According to LAK + Landauer transport, F at the Σ3 symmetric tilt GB (coherent twin, plane (112), axis [1-10]) in bcc Mo (interstitial, 8.22 solute atoms/nm²) (remark: the same calculation in r2SCAN missed its lab check on pure metals' clean boundaries; the solute changed the boundary's structure) has a solute-induced increase in specific grain boundary resistance of 0.953 fΩ m², an areal resistance of 1.62 fΩ m², a 1 − T̄ (T̄ = mean electron transmission probability) of 65.1 % and a Landauer conductance per unit area of 0.4019 ×10¹⁵ S/m².
At the PBEsol + Landauer transport level, O at the symmetric tilt GB in hcp Ru with boundary plane (10-13) and tilt axis [1-210] (interstitial, 2.25 solute atoms/nm²) (remark: the same calculation in r2SCAN missed its lab check on pure metals' clean boundaries; may not be converged) shows a solute-induced increase in specific grain boundary resistance of 0.096 fΩ m², an areal resistance of 0.417 fΩ m², a 1 − T̄ (T̄ = mean electron transmission probability) of 42.1 % and a Landauer conductance per unit area of 1.011 ×10¹⁵ S/m².
At the LAK + Landauer transport level, W at the Σ9 (221)[1-10] symmetric tilt grain boundary in fcc Cu (occupying Cu lattice sites, 1.3 solutes per nm²) (remark: the same calculation in r2SCAN missed its lab check on pure metals' clean boundaries; may not be converged) shows a solute-induced increase in specific grain boundary resistance of 0.368 fΩ m², an areal resistance of 0.622 fΩ m², a 1 − T̄ (T̄ = mean electron transmission probability) of 41.4 % and a Landauer conductance per unit area of 0.6660 ×10¹⁵ S/m².